Simulation summary

We ran r²SCAN, intrinsic part, bands filled at 300 K on Ti2Ge (space group P63/mmc) (remark: without its moments) and found that its r2SCAN SHC is -220 ħ/e S/cm and its r²SCAN intrinsic SHC for a spin current polarized along its flow direction is 114 ħ/e S/cm.
When the (100) face of monoclinic Ag5Mg2Li5 (space group C2/m, monoclinic) is calculated with r²SCAN, the surface energy γ is 0.7 J/m2.
When monoclinic ordered SnTe0.5S0.5 (space group P2_1/m, monoclinic) (gap: HSE06, wavelength: 589, thickness: 500) is calculated with r²SCAN+rVV10, the computed Kane energy EP of the lowest direct interband transition is 0.62 eV.
When Sr3Al3TaSi2O14 (space group P321) is calculated with Boltzmann equation in r²SCAN, the proportion of κL due to wave-like phonon tunnelling at 300 K (Boltzmann equation, r2SCAN) is 20.33 %, the ratio of maximum to minimum directional lattice thermal conductivity at 300 K from the Boltzmann transport equation with the r2SCAN functional is 1.49, the lowest directional κL at 300 K (r2SCAN) is 2.13 W/mK, the average phonon linewidth-to-frequency ratio at 300 K from the Boltzmann transport equation with r2SCAN is 2.09 % and the directionally averaged lattice thermal conductivity κL at 300 K from the r2SCAN phonon BTE is 2.47 W/mK.
We ran r²SCAN on cubic Ag3Sb (space group Fm-3m, cubic) and found that its total magnetic moment per atom is 0.0 μB/atom.
We ran strained cells' stresses (r²SCAN+rVV10) on kesterite ZnCu2SiTe4 (temperature: 600, bands: hse06, carriers: electrons, doping: 19) and found that its longitudinal elastic modulus (AMSET input) is 97 GPa.
When cubic Rh3YC (space group Pm-3m, cubic) is calculated with r²SCAN, the volume is 14 A^3/atom.
We ran an optimally tuned hybrid with spin-orbit coupling on hexagonal SrSHI (space group P6_3mc, hexagonal) and found that its computed bandgap is 6.2 eV.